DFT results

Task: estimate the r2SCAN meta-GGA result for the (101) surface of Ir4CoAl5 (P4/mmm) (11.6 Å film) (remark: doubtful).
Answer: E_vac − EF 4.21 eV

Task: estimate the DFT (PBEsol) result for the (100) Ba₂Cu₃O₅ surface (Cmmm) (5.9 Å film).
Answer: γ_surf 0.70 J/m^2

Q: What does TASK give for AuAlClBr₃ (P1)?
A: The me* is 0.66 mₑ.

Task: estimate the DFT (PBEsol) result for LaRhNiSnAs (P4/nmm).
Answer: density of states N(E) averaged over approximately EF ± 0.2 eV 0.623 states/eV per atom

Q: What does DFT (PBEsol) give for a neutral Se vacancy (V_Se) (site 1 of 3) in a sheet of ZrSnSe₄ (36-atom cell)?
A: The computed energy gap between occupied and unoccupied states is 0.000 eV.

Q: What does DFT-LDA give for a two-dimensional crystal of ZrMoS₂Te₂ (Cm) (2 layers)?
A: The density of states N(E) averaged over approximately EF ± 0.2 eV is 0.783 states/eV per atom.

Q: What does r2SCAN meta-GGA give for the (100) RhPt₂B surface (Pmmn) (8.3 Å film) (remark: doubtful: the cells may differ in a second way, such as a distortion that only some of them made, so their differences needn't come from the stated change)?
A: The γ_surf is 2.00 J/m^2.

Q: What does HSE06 hybrid DFT give for the (100) NbFeGe surface (Pnma) (12.5 Å film)?
A: The computed energy band gap is 0.00 eV.

Q: What does DFT (PBEsol) give for the (110) Sc₄PdAg₃ surface (P4/mmm) (9.4 Å film)?
A: The E_vac − EF is 3.56 eV.

Q: What does DFT (PBEsol) give for a Sb-for-Cu substitution (Sb_Cu) in Ag₂CuSiS₄ (I4̄) (1 in 4)?
A: The density of states N(E) averaged over approximately EF ± 0.4 eV is 0.461 states/eV per atom.

Task: estimate the DFT (PBEsol) result for the (110) Ba₃SrCa₂ surface (P4/mmm) (6.6 Å film).
Answer: computed energy band gap 0.00 eV

Q: What does DFT-LDA give for a Sn-for-Sb substitution (Sn_Sb) in NaHgPbSb (F4̄3m) (1 in 8)?
A: The computed energy gap between occupied and unoccupied states is 0.000 eV.

Q: What does DFT-LDA give for a Zr-for-Hf substitution (Zr_Hf) in Hf₄Mn (I4/m) (1 in 20) (remark: doubtful: it includes the strain energy of another functional's geometry)?
A: The substitution energy is 0.03 eV.

Q: What does BEEF-vdW give for Zr₂Co₁₂P₇ (P6̄)?
A: The density of states N(E) averaged over approximately EF ± 0.4 eV is 0.716 states/eV per atom and the maximum site-projected spin moment is 0.733 μB.

Task: estimate the DFT (PBEsol) result for Zr₃TiW₂Si₄ (Amm2).
Answer: compression modulus 185 GPa

Task: estimate the BEEF-vdW result for the (001) AgCuSb surface (I4/mmm) (12.6 Å film).
Answer: computed energy band gap 0.00 eV